Computed values

According to DFT-r2SCAN, ordered NiTe0.5Se0.5 [Amm2] has a ρλ product along the least favorable axis of 29.2 ×10⁻¹⁶ Ω m².
According to DFT-r2SCAN, Ca2RhPt4Ge3 [P-4m2] has a ρλ product along the least favorable axis of 43.5 ×10⁻¹⁶ Ω m².
At the DFT-r2SCAN level, Nb2RuPt6 [C2/m] shows a ρλ product along the least favorable axis of 16.4 ×10⁻¹⁶ Ω m².
According to DFT-r2SCAN, Ba2Sr3Al5Ge [P-6m2] has a ρλ product along the least favorable axis of 101 ×10⁻¹⁶ Ω m².
According to DFT-r2SCAN, ordered YIn0.5Al0.5 [P4/mmm] has a ρλ product along the least favorable axis of 26.3 ×10⁻¹⁶ Ω m².
At the DFT-r2SCAN level, CaZn2Al [Cmcm] shows a ρλ product along the least favorable axis of 23.1 ×10⁻¹⁶ Ω m².
According to DFT-r2SCAN, Ba2Cu5Zn5 [Pmmm] has a ρλ product along the least favorable axis of 19.3 ×10⁻¹⁶ Ω m².
At the DFT-r2SCAN level, Zn5Ga2Al4 [C2/m] shows a ρλ product along the least favorable axis of 15.5 ×10⁻¹⁶ Ω m².